The initial uptake of bis(2,4-dimethylpentadienyl)ruthenium after the inhibitor aniline (100 Pa; a layer with a one-molecule gap in each cell wherever it stays) on bare Ru(0001) surface versus a methylated amorphous SiO$_2$ surface used to model SiOCH, with 2.8 Si-CH$_3$ and 1.4 OH per nm² (precursor gas at 10 Pa) was studied in transition-state theory on rev-vdW-DF2//r2SCAN+rVV10 (no better than guessing on published processes) (remark: this method missed its lab check on sticking probabilities; first steps on ideal surfaces, not a film's selectivity; one patch of a glass that a learned potential made; the slab may have a lower form; this approach missed its lab check on selectivity; uptake on Ru(0001) may be too high; uptake on SiOCH is rough), where its log10 of the uptake rate on Ru(0001) over that on SiOCH (150 °C) equals 11.5, its log10 of the uptake rate on Ru(0001) over that on SiOCH (250 °C) equals 10.2 and its log10 of the uptake rate on Ru(0001) over that on SiOCH (350 °C) equals 9.3.